Calculated properties

Compound & Space group & Case & Theory & Remark & Result \\
\hline
NbCo$_{2}$Si$_{2}$ & I4/mmm, tetragonal & - & hybrid DFT (HSE06) & - & ΔH$_{f}$ -0.41 eV per atom \\
MoRe$_{2}$TaP$_{4}$ & P3m1, trigonal & - & PET-OMAD-S (machine-learned potential) & - & G$_{H}$ 88.96 GPa; VRH Young's modulus 236.9 GPa; elastic constant C$_{11}$ 279.4 GPa; elastic constant C$_{12}$ 181.1 GPa; elastic constant C$_{13}$ 201.9 GPa; elastic constant C$_{33}$ 442.4 GPa \\
ordered PbS$_{0.75}$Se$_{0.25}$ & Pmmm, orthorhombic & - & PET-OMat-S (machine-learned potential) & - & bulk elastic modulus 49 GPa \\
ZnAu$_{2}$CdBa & F222, orthorhombic & - & SevenNet-l3i5 (machine-learned potential) & - & ΔH$_{f}$ -0.52 eV per atom \\
ordered GeS$_{0.25}$Se$_{0.5}$Te$_{0.25}$ & Cmmm, orthorhombic & - & HISS & - & theoretical energy gap 0.22 eV \\
ZnBeTe$_{2}$ & Pmn2$_{1}$, orthorhombic & - & vdW-DF2 & - & theoretical energy gap 1.52 eV \\
Pt$_{2}$RuV & P4/mmm, tetragonal & - & optB88-vdW & doubtful: it includes the strain energy of another functional's geometry & ΔH$_{f}$ -0.37 eV per atom \\
GaIrMg & I4mm, tetragonal & - & vdW-DF3-opt2 & - & density of states N(E) averaged over approximately E$_{F}$ ± 0.2 eV 0.421 states/eV per atom; average Fermi velocity 3.529 10⁵ m/s \\
Mg$_{2}$GeO$_{4}$ & P$\bar{3}$m1, trigonal & - & DFT-PBEsol & - & static dielectric constant 8.6 \\
ordered Cd$_{0.75}$Zn$_{0.25}$S$_{0.25}$Te$_{0.75}$ & R3m, rhombohedral & -1.5% biaxial strain parallel to (11$\bar{2}$0) & hybrid DFT (HSE06) & - & a-axis lattice constant 4.408 angstrom; unit-cell edge length c 43.07 angstrom; theoretical density 5.542 g/cm³; average nearest-neighbor distance 2.647 angstrom; shortest bond length from S to its first coordination sphere 2.526 angstrom; longest S–X distance (X = first-shell neighbor) 2.651 angstrom \\
AlTaHf$_{2}$ & P4/mmm, tetragonal & - & MACE-MPA-0 (machine-learned potential) & - & ΔH$_{f}$ -0.19 eV per atom \\
SnMg$_{2}$S$_{3}$ & P$\bar{3}$m1, trigonal & - & DFT-PBEsol & - & ΔH$_{f}$ -1.09 eV per atom \\
L12 Pt$_{3}$Mn & Pm$\bar{3}$m, cubic & +0.8% biaxial strain parallel to (110) & DFT-PBEsol & - & lowest ω$_{opt}$(Γ) (< 0 if imaginary) 120.7 1/cm \\
SnPb5Si2 & I-4 & - & DFT (r2SCAN) & - & density of states N(E) averaged over approximately E$_{F}$ ± 0.4 eV 0.167 states/eV per atom \\
GaPtBa & P6$_{3}$/mmc, hexagonal & - & DFT-PBEsol & - & elastic constant C$_{44}$ 11.70 GPa; direction-averaged Drude plasma frequency 4.547 eV; in-plane Drude plasma frequency 4.912 eV; c-axis Drude plasma frequency 3.710 eV; direction-averaged ρλ 14.76 10⁻¹⁶ Ω m²; basal-plane ρλ 13.82 10⁻¹⁶ Ω m² \\
VTaGe & P4/nmm, tetragonal & - & MACE-MPA-0 (machine-learned potential) & - & lowest ω$_{opt}$(Γ) (< 0 if imaginary) 74.39 1/cm \\